Simulation summary

| formula | symmetry | theory | DOS within ~0.2 eV of EF [states/eV per atom] | average band velocity magnitude at EF [10⁵ m/s] |
|---|---|---|---|---|
| Ag (elemental silver) | C2/m | DFT-PBE | 0.273 | 13.92 |